First-principles data

hydroxylated (111) surface of bixbyite-type Y2O3 with a bridging OH coverage of 3.1 nm⁻², surface O atom (bonded to H and 3 Y; 0.1 Å below the surface's top heavy atom; one of 3 alike) / r2SCAN on r2SCAN+rVV10 geometries / Bader charge on O in the ground state -1.41 e / final-state Bader charge of O, including the core-hole charge -1.01 e
dried amorphous SiO2, with strained, exposed Si and 1.4 free OH per nm², O atom (in Cl4MoO; bonded to Mo, and to Si of the surface) of reacted MoOCl4 (inserted into a surface Si-O bond), coverage 0.69 per nm² / r2SCAN on r2SCAN+rVV10 geometries (remark: one small patch, and a learned potential made the glass; the surface is metastable, as it has a lower form; other products may be lower) / Bader charge on O in the ground state -1.21 e / final-state Bader charge of O, including the core-hole charge -0.79 e / ΔN_Bader of the adsorbate (core-hole state minus ground state, overestimates charge transfer) 0.21
gaseous 1-dimethylamino-2-methyl-2-propanol (Hdmamp), O atom (bonded to H and C), isolated-molecule calculation / r2SCAN on r2SCAN+rVV10 geometries / Bader charge on O in the ground state -1.17 e / final-state Bader charge of O, including the core-hole charge -0.77 e
clean amorphous InGaZnO4, surface O atom (bonded to 2 Ga, and to B of the adsorbate; 0.3 Å below the adsorbate-free surface's top heavy atom) beside intact adsorbed BF3, adsorption density 0.86 nm⁻² / r2SCAN on r2SCAN+rVV10 geometries (remark: one small patch, and a learned potential made the glass) / Bader charge on O in the ground state -1.36 e / final-state Bader charge of O, including the core-hole charge -0.82 e
clean C54-TiSi2(001), O atom (bonded to O, and to Ti of the surface) of intact adsorbed O2, adsorption density 0.64 nm⁻² / r2SCAN on r2SCAN+rVV10 geometries (remark: the thin slab distorts; the surface is metastable, as it has a lower form; at best metastable, as a reacted form is lower) / Bader charge on O in the ground state -0.60 e / final-state Bader charge of O, including the core-hole charge -0.42 e / ΔN_Bader of the adsorbate (core-hole state minus ground state, overestimates charge transfer) 0.76
bixbyite diindium trioxide (Ia-3, #206), selenium substituting for oxygen, charge state 0 / DFT-r2SCAN / Bader charge of one O atom 4.5 Å from the defect center -1.28 e
bare GaN(10-10), O atom (in C2H3O2; bonded to C, and to Ga of the surface; one of 2 alike) of reacted acetic acid (split into C2H3O2 (on Ga) and H (on N)), coverage 1.01 per nm² / r2SCAN on r2SCAN+rVV10 geometries (remark: other products may be lower) / Bader charge on O in the ground state -1.24 e / final-state Bader charge of O, including the core-hole charge -0.72 e / ΔN_Bader of the adsorbate (core-hole state minus ground state, overestimates charge transfer) 0.21 / range of initial-state O 1s core-level shifts among like atoms (max − min) 0.10 eV
cubic AlIr (Pm-3m, #221), oxygen diffusing interstitially, highest-energy TS for 3D migration, O coordination: 2 Al + 1 Ir / DFT-r2SCAN (remark: the real crystal is probably full of vacancies, unlike this ideal one) / partial charge on oxygen from Bader analysis -1.45 e / volume of the O atom's Bader basin 9.2 Å3
monoclinic ZrO2 (P21/c), Ag on Zr's site, charge -1, atom: O with 1 Ag at 1.96 Å and 2 Zr at 2.04 to 2.20 Å, 2.0 Å from the defect / DFT-r2SCAN / ground-state Bader charge of O -1.11 e / shift in the QTAIM atomic charge of O from its value in the defect-free crystal 0.19 e
monoclinic hafnium(IV) oxide, fluorine–tin defect pair (F_i–Sn_Hf), charge state -1 / DFT-r2SCAN / Bader charge of one O atom 0.2 Å from the defect center -1.31 e / Bader charge of one Hf atom 1.9 Å from the defect center 2.67 e / O Bader charge averaged over 2 atoms located 2.5 Å from the center of the defect -1.34 e / Bader charge of one O atom 2.6 Å from the defect center -1.30 e / net Bader charge of one oxygen atom located 2.9 Å from the center of the defect, for the lower-valued of 2 kinds of site there -1.35 e / net Bader charge of one oxygen atom located 2.9 Å from the center of the defect, for the higher-valued of 2 kinds of site there -1.29 e
hydroxylated wurtzite ZnO(10-10), with 3.0 terminal OH, 3.0 bridging OH and 3.0 H2O per nm², surface O atom (bonded to 3 Zn; accepting an H bond from O; 1.6 Å below the surface's top heavy atom; one of 4 alike) / r2SCAN on r2SCAN+rVV10 geometries / Bader charge on O in the ground state -1.26 e / final-state Bader charge of O, including the core-hole charge -0.79 e
excess oxygen atom in a-Ru37Ta37N26, strongest binding site in one cell, Ta neighbor distances 2.05/2.15/2.17 Å / DFT-r2SCAN (remark: a learned potential made the glass) / O net atomic charge (Bader partitioning) -1.24 e / O partial volume (approx.) 0.3 Å3 / displacement of the most displaced host atom (Ta) 0.42 Å
Ru(0001) with one hcp-bound O atom per four top-layer Ru atoms (2×2 periodicity), surface O atom (bonded to 3 Ru, and to Ga of the adsorbate; level with the adsorbate-free surface's top heavy atom) beside intact adsorbed GaMe3, adsorption density 0.99 nm⁻² / r2SCAN on r2SCAN+rVV10 geometries (remark: at best metastable, as a reacted form is lower) / Bader charge on O in the ground state -1.00 e / final-state Bader charge of O, including the core-hole charge -0.72 e
pristine (0001) facet of α-phase Al2O3, O atom (bonded to N, and to Al of the surface) of intact adsorbed N2O, adsorption density 0.73 nm⁻² / r2SCAN on r2SCAN+rVV10 geometries (remark: less sure, as electrons probably drifted into a level that the hole pulls down) / final-state Bader charge of O, including the core-hole charge -0.30 e / ΔN_Bader of the adsorbate (core-hole state minus ground state, overestimates charge transfer) 0.30
monoclinic hafnium zirconate (Pc, #7), aluminum–aluminum defect pair (Al_Hf–Al_Hf), polar orthorhombic phase, Hf and Zr in alternate (001) planes, charge -2, atom: O with 1 Al at 1.85 Å and 2 Zr at 2.01 to 2.15 Å, 1.9 Å from the defect / DFT-r2SCAN / ground-state Bader charge of O -1.38 e / shift in the QTAIM atomic charge of O from its value in the defect-free crystal -0.04 e
monoclinic gallium sesquioxide, hydrogen–magnesium defect pair (H_i–Mg_Ga), charge 0, on the Ga site with 6 O at 1.94 to 2.07 Å, atom: O with 1 H at 0.98 Å, 2 Ga at 1.91 to 2.09 Å and 1 Mg at 2.19 Å, 1.0 Å from the defect / DFT-r2SCAN / ground-state Bader charge of O -1.34 e / shift in the QTAIM atomic charge of O from its value in the defect-free crystal -0.04 e
pristine Co(0001), O atom (in MoO2; bonded to Mo) of the adsorbed product of the step MoO2Cl* → MoO2* + Cl* (earlier: MoO2Cl2 dissociates at its bond to Cl), adsorption density 1.19 nm⁻² / r2SCAN on r2SCAN+rVV10 geometries (remark: the product may have lower forms) / Bader charge on O in the ground state -0.82 e / final-state Bader charge of O, including the core-hole charge -0.60 e / ΔN_Bader of the adsorbate (core-hole state minus ground state, overestimates charge transfer) 0.98
Mo(110) surface with a 1/2 ML (2×1) oxygen overlayer in threefold sites, surface O atom (bonded to 3 Mo, and to Si of the adsorbate; 0.3 Å above the adsorbate-free surface's top heavy atom) beside reacted SiHMe3 (split into C3H9Si (on O) and H (on Mo)), adsorption density 0.89 nm⁻² / r2SCAN on r2SCAN+rVV10 geometries (remark: other products may be lower) / Bader charge on O in the ground state -1.42 e / final-state Bader charge of O, including the core-hole charge -0.91 e
orthorhombic nickel monosilicide (Pnma, #62), single O atom in the nickel vacancy (V_Ni), shifted away from the vacancy centre,, MnP-type, supercell with 96 lattice sites / DFT-r2SCAN / partial charge on oxygen from Bader analysis -1.73 e / nearest O–Si separation 1.74 Å / displacement of O from the ideal lattice site 1.14 Å / nearest-neighbour coordination of oxygen 3 / trace of the relaxation volume tensor 2.4 Å3 / minimum eigenvalue of the force-dipole tensor -4.1 eV
A-lanthanum sesquioxide, vacancy–nitrogen defect pair (Vac_La–N_O), q = +2, 4-fold coordinated O site, host O–La bond lengths 2.37–2.45 Å / DFT-r2SCAN / Bader charge of one O atom 5.5 Å from the defect center -1.42 e / Bader charge of one O atom 6.2 Å from the defect center -1.41 e
hydroxylated (111)-oriented MgO slab with 13.1 bridged OH groups per nm², surface O atom (bonded to 3 Mg, and to Mg of the adsorbate; level with the adsorbate-free surface's top heavy atom) beside the adsorbed product of the step O-H* + MgCp2 → O-Mg(C5H5)* + CpH, adsorption density 1.09 nm⁻² / r2SCAN on r2SCAN+rVV10 geometries (remark: the product may have lower forms) / Bader charge on O in the ground state -1.62 e / final-state Bader charge of O, including the core-hole charge -0.89 e
zircon (ZrSiO4), nitrogen substituting for oxygen, charge state -1 / DFT-r2SCAN / O Bader charge averaged over 2 atoms located 3.1 Å from the center of the defect -1.49 e / Bader charge of one Si atom 3.3 Å from the defect center 3.19 e / Bader charge of one O atom 3.4 Å from the defect center -1.49 e / O Bader charge averaged over 3 atoms located 4.2 Å from the center of the defect -1.49 e
Si(111), with one OH on each top Si atom, O atom (in ClMoO2; bonded to Mo; accepting an H bond from O; one of 2 alike) of the adsorbed product of the step O-H* + MoO2Cl2 → O-MoO2Cl* + HCl, coverage 0.87 per nm² / r2SCAN on r2SCAN+rVV10 geometries (remark: an idealized termination; the product may have lower forms) / Bader charge on O in the ground state -0.83 e
4H-SiC(0001) surface with each topmost Si atom capped by one H atom, O atom (in ClMoO2; bonded to Mo; one of 2 alike) of the adsorbed product of the step Si-H* + MoO2Cl2 → Si-MoO2Cl* + HCl, adsorption density 1.02 nm⁻² / r2SCAN on r2SCAN+rVV10 geometries (remark: the product may have lower forms) / Bader charge on O in the ground state -0.77 e
amorphous HfO2 between TiN(001) electrodes, O atom (bonded to 2 Hf at 1.98 to 2.04 Å and 1 Ti at 2.22 Å; 2.2 Å into the amorphous HfO2 from the electrode's outer plane) in a stack / DFT-r2SCAN (remark: one small model of the interface; the stack has a lower, rebuilt form) / Bader charge on O in the ground state -1.33 e / number of electrons gained by the core-ionized atom in bands within ~1 eV of EF 0.00
clean RuAl(110), O atom (bonded to H and C, and to Ru of the surface) of intact adsorbed MeOH, adsorption density 1.00 nm⁻² / r2SCAN on r2SCAN+rVV10 geometries / Bader charge on O in the ground state -1.17 e / final-state Bader charge of O, including the core-hole charge -0.83 e / ΔN_Bader of the adsorbate (core-hole state minus ground state, overestimates charge transfer) 0.45
clean TiN(100), O atom (in C5H2F5O2; bonded to C, and to Ti of the surface; accepting an H bond from O) of reacted hexafluoroacetylacetone (enol) (split into C5H2F5O2 (on Ti) and F (on Ti)), adsorption density 0.86 nm⁻² / r2SCAN on r2SCAN+rVV10 geometries (remark: other products may be lower) / Bader charge on O in the ground state -1.24 e / final-state Bader charge of O, including the core-hole charge -0.75 e / ΔN_Bader of the adsorbate (core-hole state minus ground state, overestimates charge transfer) 0.53
TiN(001)/a-Al2O3/TiN(001) MIM structure with 5.2 added oxygen atoms per nm², O atom (bonded to 2 Al at 1.82 to 2.02 Å and 1 Ti at 1.86 Å; bonded to the added Al; 2.0 Å into the amorphous Al2O3 from the electrode's outer plane) at Al on Ti's site (2.0 Å into the amorphous Al2O3 from the electrode's outer plane) in a stack / DFT-r2SCAN (remark: one small model of the interface; the stack has a lower, rebuilt form; includes a wider rearrangement of the stack; atoms move off their sites) / Bader charge on O in the ground state -1.47 e / number of electrons gained by the core-ionized atom in bands within ~1 eV of EF 0.00
adsorbate-free CoSi2(111) cut to expose an intact Si-Co-Si sandwich layer, O atom (bonded to H and C, and to Si of the surface) of intact adsorbed iPrOH, adsorption density 0.91 nm⁻² / r2SCAN on r2SCAN+rVV10 geometries / Bader charge on O in the ground state -1.32 e / final-state Bader charge of O, including the core-hole charge -0.90 e / ΔN_Bader of the adsorbate (core-hole state minus ground state, overestimates charge transfer) 0.38
TiN(001)/a-ZrO2/TiN(001) MIM structure with 5.2 added oxygen atoms per nm², O atom (bonded to 2 Ti at 1.88 to 2.13 Å and 2 Zr at 2.31 to 2.68 Å; 1.8 Å into the amorphous ZrO2 from the electrode's outer plane) in a stack / DFT-r2SCAN (remark: one small model of the interface) / Bader charge on O in the ground state -1.18 e / number of electrons gained by the core-ionized atom in bands within ~1 eV of EF -0.01